Computed values

## reaction RuOF4(g) + 2 H2O(g) → Ru(s) + 3/2 O2(g) + 4 HF(g)
r2SCAN+rVV10//rev-vdW-DF2 results
remark: this method missed its lab check, putting depositions too far uphill
electronic reaction energy ΔEr: 2.58 eV
reaction free energy at 200 °C with each gas at 1 bar: 0.85 eV
reaction free energy at 300 °C with each gas at 1 bar: 0.52 eV
reaction free energy at 400 °C with each gas at 1 bar: 0.19 eV

## reaction 3 [MoF5]2(g) → Mo(s) + 5 MoF6(g)
optB88-vdW//rev-vdW-DF2 results
remark: this method missed its lab check, putting depositions too far uphill
electronic reaction energy ΔEr: 0.30 eV
reaction free energy at 200 °C with each gas at 1 bar: -0.54 eV
reaction free energy at 300 °C with each gas at 1 bar: -0.69 eV
reaction free energy at 400 °C with each gas at 1 bar: -0.83 eV